Simulation summary

| crystal | symmetry | case | functional | remark | surface energy σ [J m⁻²] |
|---|---|---|---|---|---|
| tetragonal Al4Si3O12 | I4_122, tetragonal | (105)-oriented surface | r2SCAN meta-GGA | may be polar | 1.42 |
| zinc-blende CuI | - | (331)-oriented surface | r2SCAN+rVV10 | - | 0.30 |
| hexagonal Sc3NiAl3Ge2 | P-62m, hexagonal | (11-20)-oriented surface, no spin | r2SCAN meta-GGA | - | 1.35 |
| tetragonal Hg2PoSe | I-42d, tetragonal | (103)-oriented surface | r2SCAN+rVV10 | - | 0.29 |